Task: estimate the GGA-PBEsol result for TaRhW2 (P4/mmm).
Answer: formation enthalpy 0.0 eV atom⁻¹

Q: What does LDA give for MoTiC₂ (R3̄m, No. 166)?
A: The DOS near EF (about ±0.2 eV) is 0.339 states/eV per atom and the mean Fermi velocity ⟨vF⟩ is 5.173 10⁵ m/s.